First-principles data

fcc rhodium (111) surface with one adsorbed chlorine atom per cell, cell cross-section parallel to the surface: 100 Å² by r²SCAN → mean Rh-Cl bond length between added atoms and substrate 2.43 angstrom